Simulation summary

| Crystal | Symmetry | Case | Functional | Result |
|---|---|---|---|---|
| AgHg2GaTe4 | I-42m | - | optPBE-vdW | volume 34.7 Å³ per atom |
| orthorhombic Sc2SiO5 | Cmc21 | - | r²SCAN | minimum optical phonon frequency ω_min at the Γ point (imaginary modes negative) 134.1 cm^-1 |
| tetragonal MgAlIn2 | I-4m2 | +1.5% biaxial strain parallel to (001) | TM | calculated band-gap energy 0.00 eV |
| monoclinic IrRhP2S2 | P21 | - | SCAN | calculated band-gap energy 2.05 eV |